Calculated properties

formula & space group & method & atomic volume [A^3/atom] \\
\hline
cubic intermetallic Ti2FeRh & Fm-3m & WC & 14 \\